Calculations on Ga2GeN4Zn (I-42m) with r²SCAN yield a mean on-site force constant Φ_ii of Zn of 171 N/m, a mean on-site force constant Φ_ii of Ga of 297 N/m, a mean on-site force constant Φ_ii of Ge of 450 N/m and a mean on-site force constant Φ_ii of N of 313 N/m. Calculations on CrO4RhZn (Imma) with r2SCAN+U yield a mean on-site force constant Φ_ii of Zn of 159 N/m, a mean on-site force constant Φ_ii of Cr of 358 N/m, a mean on-site force constant Φ_ii of Rh of 530 N/m and a mean on-site force constant Φ_ii of O of 247 N/m. With r²SCAN, we obtain for MgB12C2 (Imma) a mean on-site force constant Φ_ii of Mg of 80 N/m, a mean on-site force constant Φ_ii of B of 393 N/m and a mean on-site force constant Φ_ii of C of 411 N/m. With r2SCAN+rVV10, we obtain for C3F4 (Pbcn) a mean on-site force constant Φ_ii of C of 775 N/m and a mean on-site force constant Φ_ii of F of 253 N/m.